With r2SCAN+rVV10, we obtain for orthorhombic InSi$_{2}$P (Pca2$_{1}$) an E$_{f}$ of -0.13 eV/atom.

Calculations on CuCdGaS3 (Cm) with HSE06 yield a calculated bandgap of 1.41 eV.